Calculated properties

We ran r²SCAN+U on Sr2Cu2TeO6Br2 (space group P21/c) and found that its mean Bader charge (Sr) is 1.66 e, its mean Bader charge (Cu) is 1.18 e, its mean Bader charge (Te) is 3.39 e, its mean Bader charge (Br) is -0.79 e and its mean Bader charge (O) is -1.25 e.

We ran DFT-r2SCAN on the strontium aluminum nitride Sr7Al3N2 (space group Cmmm) and found that its resistivity times mean free path along worst axis is 51.4 ×10⁻¹⁶ Ω m².

When the cesium copper uranium sulfide CsCuUS4 (space group P21/m) is calculated with r²SCAN+rVV10, the calculated band gap is 0.0 eV.

When Ag2S (space group Ama2) is calculated with r²SCAN shifted to the HSE06 gap, the refractive index at long wavelengths is 2.67, the electronic permittivity is 7.15, the refractive index at 589 nm is 2.86, the birefringence at long wavelengths is 0.192, the birefringence at 589 nm is 0.196 and the onset of direct absorption at 1 per μm is 1.49 eV. As measured, Ag2S (P21/c) has a refractive index of 3.55 (at 589 nm, only one index listed).